Task: estimate the BEEF-vdW result for cubic Laves phase TiCr2.
Answer: average DOS within approximately ±0.4 eV of the Fermi level 0.701 states/eV per atom